{"formula": "rutile stannic oxide", "case": "Cr-on-Sn substitution, charge +2, spin 1, about C2v symmetry, nucleus: Cr with 6 O at 1.67 to 2.26 Å, part of the defect and with the most spin", "xc": "DFT-HSE06", "remark": "transition-metal guests' couplings missed their lab check; the orbital term is left out, and may be large", "principal ⁵³Cr hyperfine value (smallest in size) [MHz]": -2.48, "principal ⁵³Cr hyperfine value (middle in size) [MHz]": 3.18, "principal ⁵³Cr hyperfine value (largest in size) [MHz]": 40.9, "core-polarization part of the isotropic ⁵³Cr hyperfine coupling [MHz]": 34.3}